DFT results

At the RPBE on rescaled rev-vdW-DF2 geometries level, an atomic O overlayer on Pd(111) (15.1 × 10¹⁴ O atoms/cm²) (remark: the same calculation in rev-vdW-DF2 missed its lab check on pure metals; metastable, as a structure with a displaced host atom lies over 1 eV lower) shows a mean adsorption energy per O atom, O taken from gaseous H2O minus H2, negative if exothermic of 2.38 eV.
At the BEEF-vdW on rescaled rev-vdW-DF2 geometries level, an atomic O adlayer on the stepped Ir(211) surface (5.5 × 10¹⁴ O atoms/cm²) (remark: the same calculation in rev-vdW-DF2 missed its lab check on pure metals) shows a mean adsorption energy per O atom, O taken from gaseous H2O minus H2, negative if exothermic of 0.45 eV.